Calculated properties

Q: What does LAK on r²SCAN geometries give for Ga-doped MgZnO<sub>2</sub> (Pmc2₁), 6.25% Ga_Mg, 1.3×10²¹ cm⁻³ (ordered alloy, periodic array of neutral dopants, at the undoped r2SCAN lattice, no spin-orbit coupling) (remark: not checked against measurements)?
A: The shift of the valence band edge on doping (aligned at the host's cores) is -0.042 eV, the spectral weight kept by the valence band edge is 97 %, the share of the valence band edge on Ga is 0.2 %, the shift of the conduction band edge on doping (aligned at the host's cores) is -0.159 eV, the spectral weight kept by the conduction band edge is 97 % and the share of the conduction band edge on Ga is 4.0 %.

Task: estimate the r2SCAN result for R3m InGaZnO<sub>4</sub> with B substituted for 6.25% of the In atoms (7.7×10²⁰ cm⁻³) (crystal with Ga and Zn in separate layers, periodic array of neutral dopants, at the undoped r2SCAN lattice, site symmetry 3m, no spin-orbit coupling) (remark: not checked against measurements; another form is close in energy, and other methods may prefer it).
Answer: shift of the valence band edge on doping (aligned at the host's cores) 0.019 eV, spectral weight kept by the valence band edge 97 %, share of the valence band edge on B 0.0 %, shift of the conduction band edge on doping (aligned at the host's cores) -0.003 eV, spectral weight kept by the conduction band edge 96 % and share of the conduction band edge on B 0.4 %

Task: estimate the r2SCAN result for GaP (F-43m) at a substitutional Ge doping level of 7.7×10²⁰ cm⁻³ (Ga-site dopant fraction x = 3.12%) (periodic array of neutral dopants, at the undoped r2SCAN lattice, no spin-orbit coupling) (remark: not checked against measurements; its carriers are neither clearly free nor bound).
Answer: shift of the valence band edge on doping (aligned at the host's cores) -0.035 eV, spectral weight kept by the valence band edge 100 % and share of the valence band edge on Ge 0.5 %

Q: What does LAK on r²SCAN geometries give for crystalline germanium (Fd-3m) doped to 1.4×10²¹ cm⁻³ with substitutional selenium (3.12 atomic percent) (periodic array of neutral dopants, at the undoped r2SCAN lattice, no spin-orbit coupling, conduction band edge taken at L) (remark: not checked against measurements; its carriers are neither clearly free nor bound)?
A: The shift of the valence band edge on doping (aligned at the host's cores) is -0.194 eV, the spectral weight kept by the valence band edge is 93 % and the share of the valence band edge on Se is 3.4 %.

Q: What does HSE06 on r²SCAN geometries give for Ta-doped MgZnO<sub>2</sub> (Pmc2₁), 6.25% Ta_Mg, 1.3×10²¹ cm⁻³ (ordered alloy, periodic array of neutral dopants, at the undoped r2SCAN lattice, site symmetry 1, no spin-orbit coupling) (remark: not checked against measurements; another form is close in energy, and other methods may prefer it)?
A: The shift of the valence band edge on doping (aligned at the host's cores) is -0.060 eV, the spectral weight kept by the valence band edge is 82 %, the share of the valence band edge on Ta is 0.5 %, the shift of the conduction band edge on doping (aligned at the host's cores) is 0.309 eV, the spectral weight kept by the conduction band edge is 59 % and the share of the conduction band edge on Ta is 26 %.

Q: What does TASK on r²SCAN geometries give for InSb (F-43m) at a substitutional Be doping level of 4.5×10²⁰ cm⁻³ (In-site dopant fraction x = 3.12%) (periodic array of neutral dopants, at the undoped r2SCAN+rVV10 lattice, no spin-orbit coupling) (remark: not checked against measurements)?
A: The shift of the valence band edge on doping (aligned at the host's cores) is 0.031 eV, the spectral weight kept by the valence band edge is 98 %, the share of the valence band edge on Be is 0.2 %, the shift of the conduction band edge on doping (aligned at the host's cores) is 0.064 eV, the spectral weight kept by the conduction band edge is 99 % and the share of the conduction band edge on Be is 1.1 %.

Task: estimate the LAK on r²SCAN geometries result for Mn-substituted InGaZnO<sub>4</sub> (R3m, 11.1% of the In sublattice, 1.4×10²¹ cm⁻³) (crystal with Ga and Zn in separate layers, periodic array of neutral dopants, at the undoped r2SCAN lattice, no spin-orbit coupling) (remark: not checked against measurements).
Answer: shift of the valence band edge on doping (aligned at the host's cores) -0.001 eV, spectral weight kept by the valence band edge 97 %, share of the valence band edge on Mn 0.2 %, spin splitting of the valence band edge (minority minus majority) -0.001 eV, shift of the conduction band edge on doping (aligned at the host's cores) 0.082 eV and spectral weight kept by the conduction band edge 99 %

Q: What does LAK on r²SCAN geometries give for Ge-doped MgZnO<sub>2</sub> (Pmc2₁), 6.25% Ge_Zn, 1.3×10²¹ cm⁻³ (ordered alloy, periodic array of neutral dopants, at the undoped r2SCAN lattice, site symmetry m, no spin-orbit coupling) (remark: not checked against measurements; another form is close in energy, and other methods may prefer it)?
A: The shift of the valence band edge on doping (aligned at the host's cores) is 0.003 eV, the spectral weight kept by the valence band edge is 80 % and the share of the valence band edge on Ge is 0.0 %.

Task: estimate the LAK on r²SCAN geometries result for the 3C polytype of SiC (F-43m) with titanium substituting for 3.12% of the silicon at a dopant density of 1.5×10²¹ cm⁻³ (periodic array of neutral dopants, at the undoped r2SCAN lattice, no spin-orbit coupling) (remark: not checked against measurements).
Answer: shift of the valence band edge on doping (aligned at the host's cores) -0.101 eV, spectral weight kept by the valence band edge 97 %, share of the valence band edge on Ti 2.6 %, shift of the conduction band edge on doping (aligned at the host's cores) -0.022 eV, spectral weight kept by the conduction band edge 91 % and share of the conduction band edge on Ti 8.3 %

Q: What does TASK on r²SCAN+rVV10 geometries give for 2H-MoTe<sub>2</sub> (space group P63/mmc) with O replacing 2.08% of the Te atoms (5.4×10²⁰ cm⁻³) (bulk layered crystal, periodic array of neutral dopants, at the undoped r2SCAN+rVV10 lattice, no spin-orbit coupling) (remark: not checked against measurements)?
A: The shift of the valence band edge on doping (aligned at the host's cores) is 0.070 eV, the spectral weight kept by the valence band edge is 91 %, the share of the valence band edge on O is 1.8 %, the shift of the conduction band edge on doping (aligned at the host's cores) is 0.052 eV, the spectral weight kept by the conduction band edge is 79 % and the share of the conduction band edge on O is 0.4 %.

Q: What does HSE06 on r²SCAN geometries give for crystalline germanium (Fd-3m) doped to 1.4×10²¹ cm⁻³ with substitutional titanium (3.12 atomic percent) (periodic array of neutral dopants, at the undoped r2SCAN lattice, no spin-orbit coupling, conduction band edge taken at L) (remark: not checked against measurements)?
A: The shift of the valence band edge on doping (aligned at the host's cores) is -0.295 eV, the spectral weight kept by the valence band edge is 79 %, the share of the valence band edge on Ti is 14 %, the shift of the conduction band edge on doping (aligned at the host's cores) is 0.102 eV, the spectral weight kept by the conduction band edge is 76 % and the share of the conduction band edge on Ti is 2.4 %.

Q: What does r2SCAN give for Si:In (Fd-3m, [In] = 3.9×10²⁰ cm⁻³, 0.781% of Si sites) (periodic array of neutral dopants, at the undoped r2SCAN lattice, no spin-orbit coupling) (remark: not checked against measurements)?
A: The shift of the valence band edge on doping (aligned at the host's cores) is 0.143 eV, the spectral weight kept by the valence band edge is 79 %, the share of the valence band edge on In is 7.9 %, the shift of the conduction band edge on doping (aligned at the host's cores) is 0.025 eV, the spectral weight kept by the conduction band edge is 99 % and the share of the conduction band edge on In is 0.7 %.

Q: What does HSE06 on r²SCAN geometries give for GaSb (F-43m) with Be on 6.25% of the Ga sites (1.1×10²¹ cm⁻³) (periodic array of neutral dopants, at the undoped r2SCAN+rVV10 lattice, no spin-orbit coupling) (remark: not checked against measurements)?
A: The shift of the valence band edge on doping (aligned at the host's cores) is 0.101 eV, the spectral weight kept by the valence band edge is 99 %, the share of the valence band edge on Be is 1.0 %, the shift of the conduction band edge on doping (aligned at the host's cores) is 0.148 eV, the spectral weight kept by the conduction band edge is 97 % and the share of the conduction band edge on Be is 1.3 %.

Task: estimate the r2SCAN result for heavily arsenic-doped β-Ga<sub>2</sub>O<sub>3</sub> (C2/m) with dopants occupying 8.33% of the gallium sites (3.2×10²¹ atoms/cm³) (periodic array of neutral dopants, site beside 6 O, at the undoped r2SCAN lattice, site symmetry m, no spin-orbit coupling) (remark: not checked against measurements).
Answer: shift of the valence band edge on doping (aligned at the host's cores) -0.099 eV, spectral weight kept by the valence band edge 93 % and share of the valence band edge on As 0.1 %

Task: estimate the r2SCAN result for the P-4m2 phase of InAlP<sub>2</sub> with silicon substituted for 3.12% of its aluminum atoms (3.4×10²⁰ dopants per cm³) (ordered alloy, periodic array of neutral dopants, at the undoped r2SCAN lattice, no spin-orbit coupling) (remark: not checked against measurements).
Answer: shift of the valence band edge on doping (aligned at the host's cores) -0.012 eV, spectral weight kept by the valence band edge 99 %, share of the valence band edge on Si 0.1 %, shift of the conduction band edge on doping (aligned at the host's cores) -0.039 eV, spectral weight kept by the conduction band edge 95 % and share of the conduction band edge on Si 2.5 %

Task: estimate the LAK on r²SCAN geometries result for wurtzite CdS (P63mc) with In on 1.39% of the Cd sites (2.8×10²⁰ cm⁻³) (periodic array of neutral dopants, at the undoped r2SCAN+rVV10 lattice, no spin-orbit coupling) (remark: not checked against measurements).
Answer: shift of the valence band edge on doping (aligned at the host's cores) -0.021 eV, spectral weight kept by the valence band edge 99 %, share of the valence band edge on In 0.0 %, shift of the conduction band edge on doping (aligned at the host's cores) -0.055 eV, spectral weight kept by the conduction band edge 98 % and share of the conduction band edge on In 3.2 %

Q: What does HSE06 on r²SCAN geometries give for α-Ga<sub>2</sub>O<sub>3</sub> (R-3c) with Cl/(Cl+O) = 2.08% (1.3×10²¹ cm⁻³) (periodic array of neutral dopants, at the undoped r2SCAN lattice, no spin-orbit coupling) (remark: not checked against measurements)?
A: The shift of the valence band edge on doping (aligned at the host's cores) is -0.020 eV, the spectral weight kept by the valence band edge is 96 %, the share of the valence band edge on Cl is 2.5 %, the shift of the conduction band edge on doping (aligned at the host's cores) is -0.113 eV, the spectral weight kept by the conduction band edge is 98 % and the share of the conduction band edge on Cl is 0.9 %.

Task: estimate the TASK on r²SCAN+rVV10 geometries result for γ-InSe (R3m) with Si on 6.25% of the In sites (1.1×10²¹ cm⁻³) (bulk layered crystal, periodic array of neutral dopants, site beside 3 Se and 1 In (in its layer's upper half, along z), at the undoped r2SCAN+rVV10 lattice, site symmetry 3m, no spin-orbit coupling) (remark: not checked against measurements; another form is close in energy, and other methods may prefer it; its carriers are neither clearly free nor bound).
Answer: shift of the valence band edge on doping (aligned at the host's cores) -0.098 eV, spectral weight kept by the valence band edge 96 % and share of the valence band edge on Si 0.8 %